Calculated properties

Q: What does r2SCAN+D3(BJ) give for Br2 F2 Sn1 (space group Cmmm) ((010) biaxial strain, ε = -1.2%) (remark: without LO-TO splitting)?
A: The ω_max(Γ) is 482 cm-1.